formula; symmetry; system; functional; remark; result
C2 Cs1 Lu1 O6; C2/c, monoclinic; uniaxial strain ∥ [100]: +2%; PBEsol; -; "strain energy 0.485 meV atom⁻¹; uniaxial tensile stress (negative in compression) 0.691 GPa"
ZrTi3O8; P-4m2; +1.5% uniaxial strain along [001]; rigid-ion Morse (force field); -; "strain energy 1.415 meV atom⁻¹; uniaxial tensile stress (negative in compression) 2.453 GPa"
Mo1 N4 Nb2 Zr1; P-3m1, trigonal; (11-20)-plane biaxial strain: +2%, cell clamped out of plane; PET-OMAD-S (machine-learned potential); -; "strain energy 19.08 meV atom⁻¹; ⟨σ_∥⟩ (tension positive) 13.51 GPa"
wurtzite GaN; P63mc, hexagonal; uniaxial strain ∥ [11-20]: +1%; PET-OMat-S (machine-learned potential); -; "strain energy 1.151 meV atom⁻¹; uniaxial tensile stress (negative in compression) 3.031 GPa"
O5 Ta1 V1; Pnma, orthorhombic; (001)-plane biaxial strain: -3.6%, cell clamped out of plane; PBEsol; -; "strain energy 37.46 meV atom⁻¹; ⟨σ_∥⟩ (tension positive) -9.711 GPa"
Hg3 S8 Zn5; Pm, monoclinic; uniaxial strain ∥ [010]: +2%; Stillinger-Weber (force field); -; "strain energy 2.363 meV atom⁻¹; uniaxial tensile stress (negative in compression) 1.774 GPa"
Ag6 Si1 Zn1; Pmm2, orthorhombic; +2.25% equibiaxial strain in (001); PET-OMat-S (machine-learned potential); -; "strain energy 5.055 meV atom⁻¹; ⟨σ_∥⟩ (tension positive) 2.054 GPa"
Ba3ZrTi2O9; Cmm2; +0.8% biaxial strain in the (100) plane; PET-OMat-S (machine-learned potential); -; "strain energy 1.454 meV atom⁻¹; ⟨σ_∥⟩ (tension positive) 1.978 GPa"
elpasolite Cs2LiYCl6; Fm-3m, cubic; +2% axial strain along [110] at fixed cross-section; optB88-vdW; -; "strain energy 1.490 meV atom⁻¹; uniaxial tensile stress (negative in compression) 0.814 GPa"
Bi2S3; -; sheet, -1% biaxial strain in its plane; PET-MAD-S 1.6 (machine-learned potential); -; "strain energy 1.473 meV atom⁻¹; avg. in-plane σ_2D (tension > 0) -0.845 N/m"
As2 Co1 Na2 Ni1; P-4m2, tetragonal; -2.25% equibiaxial strain in (110); PET-OMat-S (machine-learned potential); -; "strain energy 4.264 meV atom⁻¹; ⟨σ_∥⟩ (tension positive) -1.747 GPa"
SnSi2O6; C2; -2.4% biaxial strain in the (001) plane, other dimensions held; rigid-ion Morse (force field); doubtful: it relaxed to a cell whose proportions differ from the given one's by over 8%; "strain energy 3.362 meV atom⁻¹; ⟨σ_∥⟩ (tension positive) -1.562 GPa"